With rev-vdW-DF2, we obtain for ring opening of adsorbed cyclo[C(CC)CCCCHCH] to CCHCHC(CC)CC* on Ru(10-11) a carbon–carbon distance in the transition structure (bond being broken) of 1.93 Å, a magnitude of the TS imaginary frequency with the slab atoms held fixed of 533 cm^-1, a net Bader charge of the adsorbate at the transition state of -1.77 e and a zero-point energy contribution to the forward activation barrier of -0.10 eV.